formula  space group  functional  result  lab value
chalcopyrite ZnSiN₂  -  r²SCAN  volumetric mass density 4.93 g/cm³; signed distance to the hull of all other phases (positive above) 7 meV per atom; cohesive energy 4.89 eV per atom  -
NbMnAuSnSi  P2₁/m  r²SCAN  volumetric mass density 9.39 g/cm³; signed distance to the hull of all other phases (positive above) 267 meV per atom; cohesive energy 4.35 eV per atom; DOS at E_F 0.47 per eV per atom  -
Cu₃Fe₈GeO₁₆  P4̄m2  r2SCAN+U  volumetric mass density 5.29 g/cm³; signed distance to the hull of all other phases (positive above) 81 meV per atom; DOS at E_F 0.18 per eV per atom  -
CrSiTeO7  P1  r2SCAN+rVV10  volumetric mass density 4.47 g/cm³; signed distance to the hull of all other phases (positive above) 46 meV per atom; cohesive energy 5.06 eV per atom; DOS at E_F 0.05 per eV per atom  -
Y₃InN₄  P6₃/mmc  r²SCAN  volumetric mass density 6.30 g/cm³; signed distance to the hull of all other phases (positive above) 215 meV per atom; cohesive energy 5.52 eV per atom  -
Mn2P  Fm-3m  r²SCAN  volumetric mass density 5.43 g/cm³; signed distance to the hull of all other phases (positive above) 77 meV per atom; cohesive energy 3.76 eV per atom; DOS at E_F 0.36 per eV per atom  Mn2P (phase not stated): density 6.32 g/cm³ (hexagonal)
tetragonal CoSe  P4/nmm  r2SCAN+rVV10  volumetric mass density 6.12 g/cm³; cohesive energy 4.05 eV per atom; DOS at E_F 0.521 per eV per atom  CoSe (P63/mmc): cohesive energy 721 kJ/mol (heats of formation); CoSe (hexagonal, P63/mmc): density 7.65 g/cm³ (298 K)
ZnTa₂O₅  Amm2  r²SCAN  volumetric mass density 7.59 g/cm³; signed distance to the hull of all other phases (positive above) 46 meV per atom; cohesive energy 6.61 eV per atom; DOS at E_F 0.06 per eV per atom  -
PO₂  Cmce  r2SCAN+rVV10  volumetric mass density 3.02 g/cm³; cohesive energy 4.95 eV per atom  PO2 (phase not stated): density 2.54 g/cm³ (single crystal, 296 K)
Cu₄OI₂  Cm  r2SCAN+rVV10  volumetric mass density 6.01 g/cm³; signed distance to the hull of all other phases (positive above) 53 meV per atom; cohesive energy 3.47 eV per atom  -
Co₂ZnAl  Fm3̄m  GGA-PBEsol  volumetric mass density 7.75 g/cm³; signed distance to the hull of all other phases (positive above) 36 meV per atom; DOS at E_F 0.49 per eV per atom  -
MgCoCuZn₂As₃  P1  r2SCAN+rVV10  volumetric mass density 6.30 g/cm³; signed distance to the hull of all other phases (positive above) 102 meV per atom; cohesive energy 3.18 eV per atom; DOS at E_F 0.16 per eV per atom  -